compound  case  functional  remark  ionisation energy of occupied level 7, counted from the highest, degenerate levels grouped [eV]  ionisation energy of occupied level 8, counted from the highest, degenerate levels grouped [eV]  ionisation energy of occupied level 9, counted from the highest, degenerate levels grouped [eV]  ionisation energy of occupied level 10, counted from the highest, degenerate levels grouped [eV]  ionisation energy of occupied level 11, counted from the highest, degenerate levels grouped [eV]  ionisation energy of occupied level 12, counted from the highest, degenerate levels grouped [eV]
gaseous Rh(O2CH)2  name: bis(formato)rhodium  G0W0@ωB97X-D3(BJ)//ωB97X-D3(BJ)  not checked against measurements  12.3  12.6  12.8  13.4  13.7  15.9
gaseous Ge(OEt)  name: ethoxogermanium  G0W0@ωB97X-D3(BJ)//ωB97X-D3(BJ)  not checked against measurements  13.5  14.1  14.6  16.1  17.3  20.6